When Sn2Ti2S7Se (space group P3m1, #156) is calculated with rVV10, the cell volume per atom is 22.1 Å^3/atom. When LiSrP (space group P63/mmc, #194) (lattice parameters set to SrLiAs values) is calculated with DFT-HSE06, the calculated electronic band gap is 2.11 eV. When ScNb3C2P2 (space group P3m1) (+0.5% uniaxial strain along [1-100]) is calculated with PET-OMAD-S (machine-learned potential), the cell volume per atom is 13.7 Å^3/atom. We ran DFT-PBEsol on Cd2Zn5S7 (space group R3m) and found that its hole effective mass (harmonic mean over directions) is 0.522 m₀.